Computed values

When the reaction TiF4* + SiCl3* → TiF3* + SiCl3F* on Si/Ti-terminated C54-TiSi2(131) (axes a < b < c) is calculated with rev-vdW-DF2 (remark: further bonds break past the saddle), the breaking Ti-F bond distance at the TS is 3.56 angstrom, the F···Si distance in the TS geometry (bond making) is 2.76 angstrom, the ν_imag of the transition state (magnitude, slab frozen) is 36 cm⁻¹, the Bader charge on the adsorbate in the transition state (net) is -1.19 e and the ZPVE correction to the forward barrier height is 0.00 eV.